First-principles data

Formula	Space group	Theory	Result
Fe₄ZnB₄	P-4m2	PBEsol, Reuss's bound at 300 K	PBEsol Reuss bulk modulus KR at room temperature 203.5 GPa
Zn2SeBr2	I-4m2	HSE06+D3	net spin moment 0.0 Bohr magnetons per atom